First-principles data

With ωB97X-D3(BJ), we obtain for gaseous Ni(PH3)⁻ (doublet, in loosely held pieces, anion of: (phosphine)nickel) a charge on the Ni atom from Hirshfeld population analysis (HPA) of -0.84 e and a Hirshfeld spin population on the Ni atom of 1.01.